{"compound": "zinc-blende AlP", "space_group": "F-43m", "system": "-1% uniaxial strain along [001]", "method": "PET-OMAD-S (machine-learned potential)", "energy relative to the unstrained structure [meV atom⁻¹]": 0.460, "tension-positive uniaxial stress [GPa]": -0.733}
{"compound": "antifluorite Rb2Se", "system": "+0.75% biaxial strain in the (001) plane", "method": "DFT-LDA", "energy relative to the unstrained structure [meV atom⁻¹]": 0.444, "direction-averaged in-plane stress σip (positive for tension) [GPa]": 0.236}